Computed values

According to SevenNet-l3i5 (machine-learned potential), MgBi$_2$ (space group P6/mmm) has a formation energy from the elements of 0.07 eV per atom.

At the rev-vdW-DF2 level, ordered W0.5Mo0.5AsI (space group P-6m2) shows a formation energy from the elements of 0.17 eV per atom.

At the optB88-vdW level, YSc2In2N5 (space group Imm2) (remark: doubtful: it includes the strain energy of another functional's geometry) shows a formation energy from the elements of -1.35 eV per atom.

According to MACE-MPA-0 (machine-learned potential), GaInAsSb (space group R3m) has a formation energy from the elements of -0.21 eV per atom.

According to PET-OMat-S (machine-learned potential), AlB$_2$N$_3$ (space group P3m1) has a formation energy from the elements of -0.97 eV per atom.

According to r2SCAN+SOC, Cd6SnSe7 (space group I4/mmm) (remark: doubtful: it includes the strain energy of another functional's geometry) has a formation energy from the elements of -0.61 eV per atom.

According to r2SCAN, La$_3$Au$_3$As$_4$ (space group I$\bar{4}$3d) has a formation energy from the elements of -1.07 eV per atom.

According to rev-vdW-DF2, PbHfCSn (space group P3m1) has a formation energy from the elements of 0.30 eV per atom.

According to r2SCAN, Ni$_6$SbS$_2$ (space group I4mm) has a formation energy from the elements of -0.25 eV per atom.

According to PBEsol, CaPt (space group P2$_1$3) has a formation energy from the elements of -0.62 eV per atom.

According to optB88-vdW, Y$_3$SiF$_5$ (space group P$\bar{6}$2m) (remark: doubtful: it includes the strain energy of another functional's geometry) has a formation energy from the elements of -3.34 eV per atom.

According to PBE+D3, B$_4$NAs$_3$ (space group Pmm2) (remark: doubtful: it includes the strain energy of another functional's geometry) has a formation energy from the elements of 0.03 eV per atom.

According to MACE-MPA-0+D3(BJ) (machine-learned potential), In$_2$Ga$_2$AsSb$_3$ (space group R3m) has a formation energy from the elements of -0.10 eV per atom.

According to r2SCAN, CdZnSi$_2$O$_6$ (space group R3) (remark: doubtful: it includes the strain energy of another functional's geometry) has a formation energy from the elements of -2.30 eV per atom.

According to PBE, CsAu$_3$O$_2$ (space group P$\bar{3}$m1) has a formation energy from the elements of -0.45 eV per atom.

At the PBEsol level, InGa4P2Bi3 (space group R3m) shows a formation energy from the elements of -0.02 eV per atom.

At the r2SCAN level, Hf$_2$ZrTiO$_8$ (space group I$\bar{4}$) (remark: doubtful: it includes the strain energy of another functional's geometry) shows a formation energy from the elements of -3.71 eV per atom.

According to LAK, CSi$_2$O$_6$ (space group C2) (remark: doubtful: it includes the strain energy of another functional's geometry) has a formation energy from the elements of -2.33 eV per atom.

According to PBE, La$_2$GaAlO$_6$ (space group P4/mbm) (remark: doubtful: it includes the strain energy of another functional's geometry) has a formation energy from the elements of -2.94 eV per atom.

At the PBEsol level, TaGaSi (space group P3212) shows a formation energy from the elements of -0.35 eV per atom.

At the LDA level, Zn6S5Se (space group P3m1) shows a formation energy from the elements of -0.85 eV per atom.

According to PBEsol, Ag$_5$CuSn$_2$ (space group Pmm2) (remark: doubtful: it includes the strain energy of another functional's geometry) has a formation energy from the elements of -0.01 eV per atom.

At the PBEsol level, Sc$_2$InGaO$_6$ (space group Cm) shows a formation energy from the elements of -2.65 eV per atom.

At the PBE+D3(BJ) level, TaMoSe3Te (space group P3m1) shows a formation energy from the elements of -0.60 eV per atom.

At the SCAN level, In$_2$GaSb$_3$ (space group P$\bar{3}$m1) (remark: doubtful: it includes the strain energy of another functional's geometry) shows a formation energy from the elements of 0.00 eV per atom.

According to rev-vdW-DF2, NbW$_3$Te$_8$ (space group P$\bar{6}$m2) has a formation energy from the elements of -0.12 eV per atom.

At the PBEsol level, BaSrHgAs$_2$ (space group P3m1) shows a formation energy from the elements of -0.80 eV per atom.

At the PBEsol level, HfMoCSi (space group R3m) shows a formation energy from the elements of -0.44 eV per atom.

According to RPBE, TiSiC$_2$ (space group P6$_3$mc) (remark: doubtful: it includes the strain energy of another functional's geometry) has a formation energy from the elements of -0.13 eV per atom.

At the PET-OMAD-S (machine-learned potential) level, HfTiNbN$_3$ (space group P3m1) shows a formation energy from the elements of -1.69 eV per atom.

At the PBE+D3(BJ) level, InGa3Se2S2 (space group P3m1) shows a formation energy from the elements of -0.60 eV per atom.

At the LDA level, Al$_6$N$_5$P (space group P3m1) (remark: doubtful: it includes the strain energy of another functional's geometry) shows a formation energy from the elements of -1.41 eV per atom.